Simulation summary

WMoN₂ (tungsten molybdenum nitride) [Pnnm], +0.8% biaxial strain parallel to (001)
functional: DFT (PBE)
longest center-to-vertex distance in the Mo coordination polyhedron: 2.200 Å
out-of-plane strain normal to (001): -0.619 %

WMo₃Te₈ (tungsten molybdenum telluride) [Pm], under uniaxial strain of -1% in the [010] direction
functional: PBE+D3(BJ)
longest center-to-vertex distance in the Mo coordination polyhedron: 2.875 Å
average transverse strain: 0.355 %

WMoO₆ (tungsten molybdenum oxide) [Imma], under an applied pressure of 2 GPa
functional: r2SCAN meta-GGA
longest center-to-vertex distance in the Mo coordination polyhedron: 1.892 Å
volume change: -1.486 %

WMo₃N₄ (tungsten molybdenum nitride) [C2/m], -1.2% biaxial strain parallel to (100)
functional: r2SCAN meta-GGA
longest center-to-vertex distance in the Mo coordination polyhedron: 2.203 Å
out-of-plane strain normal to (100): 0.750 %

WMo₃O₁₂ (tungsten molybdenum oxide) [Pm], under uniaxial strain of +0.75% in the [100] direction
functional: rVV10
longest center-to-vertex distance in the Mo coordination polyhedron: 2.196 Å
average transverse strain: -0.229 %

Mo₄Ag intermetallic [Fmmm], under uniaxial strain of +3% in the [010] direction
functional: DFT (PBE)
longest center-to-vertex distance in the Mo coordination polyhedron: 3.333 Å
average transverse strain: -0.830 %

WMoGe₂Si₂ [Amm2]
functional: DFT (PBE)
longest center-to-vertex distance in the Mo coordination polyhedron: 2.747 Å

MoSeTe [P2₁/m], -0.8% biaxial strain parallel to (001)
functional: PBE+D3(BJ)
longest center-to-vertex distance in the Mo coordination polyhedron: 2.817 Å
out-of-plane strain normal to (001): 1.180 %

TaNbW₂Mo₂ intermetallic [Amm2]
functional: DFT (PBEsol)
longest center-to-vertex distance in the Mo coordination polyhedron: 3.207 Å

MoTaAs₃ (molybdenum tantalum arsenide) [C2/m], under uniaxial strain of +0.5% in the [100] direction
functional: DFT (PBE)
longest center-to-vertex distance in the Mo coordination polyhedron: 2.626 Å
average transverse strain: -0.154 %

WMoSi4 [C2/m], -1.5% uniaxial strain along [001]
functional: DFT (PBEsol)
longest center-to-vertex distance in the Mo coordination polyhedron: 2.623 Å
average transverse strain: 0.303 %

Mo₃ReS₈ (molybdenum rhenium sulfide) [Pmm2], under uniaxial strain of +1.5% in the [100] direction
functional: PBE+D3(BJ)
longest center-to-vertex distance in the Mo coordination polyhedron: 2.432 Å
average transverse strain: -0.338 %

Mo₅B₆ (molybdenum boride) [Cmmm], +1.5% biaxial strain parallel to (001)
functional: DFT (PBEsol)
longest center-to-vertex distance in the Mo coordination polyhedron: 2.550 Å
out-of-plane strain normal to (001): -1.059 %

Nb2WMoO8 [C2/m], +0.8% biaxial strain in the (100) plane
functional: DFT (PBE)
longest center-to-vertex distance in the Mo coordination polyhedron: 2.083 Å
out-of-plane strain normal to (100): -0.939 %

W2MoReS8 [Cm], +2% biaxial strain in the (100) plane
functional: PBE+D3(BJ)
longest center-to-vertex distance in the Mo coordination polyhedron: 2.423 Å
out-of-plane strain normal to (100): -0.841 %

W2MoSi6 [C222], -1% uniaxial strain along [001]
functional: DFT (PBE)
longest center-to-vertex distance in the Mo coordination polyhedron: 2.705 Å
average transverse strain: 0.285 %

Ti3MoN2 [Imm2], -1% biaxial strain in the (001) plane
functional: DFT (PBE)
longest center-to-vertex distance in the Mo coordination polyhedron: 2.071 Å
out-of-plane strain normal to (001): 0.844 %

Nb2Mo5 [Fmmm], -1% uniaxial strain along [100]
functional: DFT (PBEsol)
longest center-to-vertex distance in the Mo coordination polyhedron: 3.212 Å
average transverse strain: 0.271 %

1T'-molybdenum ditelluride, +4.5% biaxial strain parallel to (001)
functional: PBE+D3(BJ)
longest center-to-vertex distance in the Mo coordination polyhedron: 3.038 Å
out-of-plane strain normal to (001): -3.568 %